DFT results

With DFT (r2SCAN), we obtain for double perovskite strontium magnesium tungstate (I4/m) an energy spacing of the two uppermost valence bands of 0.00 eV.

Calculations on NaPb2NpO6 (P21/c) with r2SCAN shifted to the HSE06 gap+SOC yield a refractive index at 589 nm at 22° to the c axis of 2.38, an index of refraction along b at a wavelength of 589 nm of 2.42 and a refractive index at 589 nm for light polarized at 11° to a of 2.54.